Computed values

- Sn4S7Se (space group Cm), sheet, 2 layers: PBE+D3 (remark: doubtful) electron affinity χ 5.6 eV
- CuSnO2 (space group Pm), neutral Sn vacancy (site 2 of 3), 24-atom cell: LDA average outward displacement of the defect's nearest neighbors 0.237 Å, maximum atomic displacement in the host lattice 1.276 Å
- VMoPt4 (space group C2/m): GGA-PBE theoretical Eg 0.0 eV
- NbS2 (niobium disulfide) (space group P6_3/mmc), isolated sheet, 5 layers: PBE+D3(BJ) avg. NN distance rNN 2.467 Å, thickness excluding van der Waals radii 26.31 Å, mean interlayer d-spacing 5.790 Å
- Al3 Cu2 (space group C2/m), (010) surface plane, 13.1 Å film: GGA-PBEsol surface formation energy 1.2 J m-2
- ZrTe2 (zirconium ditelluride), isolated sheet: GGA-PBEsol work function Φ 4.9 eV
- ordered GaP0.5Sb0.5 (space group R3m), (11-20) surface plane, 8.3 Å film: PBE+D4 electron affinity χ 3.9 eV
- ordered Mg0.5Zn0.5Ge0.5Si0.5O3 (space group R3): MACE-MPA-0 (machine-learned potential) Debye temperature ΘD from the average sound velocity 643.6 K
- ordered Si1.5Ge0.5C (space group I-4m2): PET-OMAD-S (machine-learned potential) mean atomic volume 13 Å³/atom
- Mo1 W2 (space group C2/m), (100) surface plane, 19.1 Å film: r²SCAN (remark: doubtful: it includes the strain energy of another functional's geometry) surface formation energy 4.0 J m-2
- As1 Ga3 Sb2 (space group P3m1): GGA-PBE (remark: doubtful) mean density of states in a window of roughly ±0.2 eV centred on EF 0.024 states/eV per atom
- ordered InP0.8As0.2 (space group R3m), (11-20) surface plane, 4.2 Å film: LDA valence band maximum below the vacuum level 5.5 eV
- ordered LiMg0.5Cd0.5Ag2 (space group C2/m): GGA-PBE mean density of states in a window of roughly ±0.4 eV centred on EF 0.314 states/eV per atom
- Ge1 Sb2 Se4, Cl on the Se site (next to 3 Ge) in a sheet, 1 in 16: r²SCAN (remark: doubtful: the moment doesn't fit the electron count, so bands are partly filled on this k-mesh) net μ_spin per cell 0.556 μB, largest local magnetic moment (spin contribution) 0.024 μB
- Ge (germanium): GGA-PBE a 5.763 Å, theoretical density 5.040 g/cc, avg. NN distance rNN 2.496 Å, Ge–neighbour distance averaged over the 4 closest atoms 2.496 Å; vs experiment: a = 5.658 Å (diamond, table headed low temperature), density 5.35 g/cm³ (diamond type)
- Li1 S2 Y1 (space group R-3m), Ti on the Y site, 25% Ti: GGA-PBE a 3.814 Å, c 18.45 Å, average nearest-neighbor distance at the 6-coordinate dopant site 2.564 Å, lattice volume change on a per-atom basis -5.086 %